Calculated properties

| Compound | System | Theory | Result |
|---|---|---|---|
| intermediate in the aqueous oxidation of the Si-C bond of Si(OH)2F-CH2SiH3 (a cluster model of SiC or SiCO) by HO2⁻ | 3 further explicit waters, etchant at 1 mol/L, multistep oxidation; at this point: adduct | B3LYP-D4/C-PCM | Si-C distance (bond to the leaving group) 1.884 Å |
| an intermediate of the gas-phase reaction RuCp2 + Si(NH2)(OSiH3)3 → Ru(NH2)Cp + Si(OSiH3)3(cyclo[CHCHCHCHCH]) | singlet, with both the old and the new bonds; second reactant: a molecular model of an amino group on oxide; surface modeled: silicon oxynitride | ωB97X-D3(BJ) | Si-C distance (bond that the reaction forms) 1.89 Å; Si-C Mayer bond order (bond that the reaction forms) 0.94 |
| the intermediate in the aqueous cleavage of the Si-C bond of SiH-CH2 at a corner of the cage Si4(CH2)6, whose other corners bear H (a cluster model of SiC) by F⁻ | 3 further explicit waters, etchant at 1 mol/L, associative path; at this point: adduct | B3LYP-D4/C-PCM | Si-C distance (bond to the leaving group) 1.996 Å; Si-F distance (new bond) 1.928 Å; angle between the new bond and the bond to the leaving group 171 degrees |
| saddle point for the gas-phase AlH(CH3)2 + SiF4 → AlH(CH3)F + SiF3CH3 ligand-exchange reaction | singlet path | ωB97X-D3(BJ) | Si-C distance (forming bond) 2.39 Å; Si-C Mayer bond order (forming bond) 0.44 |